Computed values

We ran r²SCAN on AuSb2O6 in P42/mnm and found that its EFG Vzz (Au) is 30.6 ×10²¹ V/m², its η of the EFG at Au is 0.18, its abs(CQ) for Au is 404 MHz and its highest Au NQR frequency is 203 MHz.
We ran r²SCAN on Cu4FeSc5 in P4/mmm and found that its magnetic Curie temperature is 573 K and its magnon energy bandwidth is 614 meV.
When AsC2Zr4 in Cmcm is calculated with r²SCAN, the electron population outside the atomic regions per formula unit is 0.02.
We ran r2SCAN+SOC on Ni2Pd3Pt3 in Pmmm and found that its Ni orbital moment for magnetization along the c axis is 0.060 Bohr magnetons and its orbital moment μL of Ni for b-axis magnetisation is 0.032 Bohr magnetons.
We ran r2SCAN+U on EuGeNi in P2_1/c and found that its Weiss temperature θW is 17 K.
We ran r2SCAN+rVV10 with HSE06 band edges on Pnma PbCl2(100) on Fm-3m BaSe(100) (remark: this method missed its lab check) and found that its band offset CBM(PbCl2) − CBM(BaSe) is 0.57 eV.
We ran r²SCAN on Co2PtTi in P4/mmm and found that its Dsw is 866 meV Å² and its micromagnetic exchange stiffness is 12 pJ/m.
We ran r2SCAN+rVV10 on InSbS in Cm and found that its phonon contribution to the Helmholtz free energy (T = 200 K) is -3 meV atom⁻¹.
When Fe2Ni6Rh in C2/m is calculated with r2SCAN+SOC, the MAE/V is 0.22 MJ/m³, the magnetocrystalline energy is 0.018 meV per magnetic atom, the anisotropy field is 0.43 T, the magnetic hardness parameter √(K/(μ₀M_s²)) is 0.41 and the theoretical maximum energy product is 298 kJ/m³.
When pyrochlore Ca2Ta2O7(100) with a rhombohedral Bi(01-12) overlayer is calculated with r2SCAN+rVV10 with HSE06 band edges (remark: this method failed a lab check: a barrier's change between two metals on one substrate), the Schottky barrier to the conduction band is 0.97 eV and the Schottky barrier to the valence band is 2.75 eV.
We ran r²SCAN on AgY3Zn in Cmcm and found that its EFG Vzz (Ag) is -0.98 ×10²¹ V/m², its η of the EFG at Ag is 0.26, its EFG Vzz (Zn) is -0.64 ×10²¹ V/m², its η of the EFG at Zn is 0.54, its abs(CQ) for Zn is 1.88 MHz and its highest Zn NQR frequency is 0.537 MHz.
We ran evGW0 on CaV2O6 (calcium metavanadate) in C2/m (r2SCAN-optimized structure) and found that its calculated band-gap energy is 5.45 eV.
We ran r²SCAN on Al11NO15 in P1 and found that its percent area of the most intense Raman band is 7.
When the Eu_Ba defect in double perovskite Ba2MoO6Zn (at the allowed chemical potentials that minimize its formation energy) is calculated with r2SCAN with HSE06 band edges (remark: further charges may be stable), the defect formation energy of the +1 charge state for EF at the valence band edge is -1.42 eV and the defect formation energy of the 0 charge state for EF at the valence band edge is 0.67 eV.
When Ge vacancy in GeSi3 in P-4m2 is calculated with HSE06, the (0/-1) defect level above the top of the valence band is 0.71 eV, the (0/-1) defect level below the bottom of the conduction band is 0.22 eV, the (-1/-2) defect level above the top of the valence band is 0.91 eV and the (-1/-2) defect level below the bottom of the conduction band is 0.01 eV.
We ran r²SCAN on SrMgAu2Si in I-4m2 and found that its EFG Vzz (Au) is 28.8 ×10²¹ V/m², its η of the EFG at Au is 0.35, its abs(CQ) for Au is 381 MHz and its highest Au NQR frequency is 194 MHz.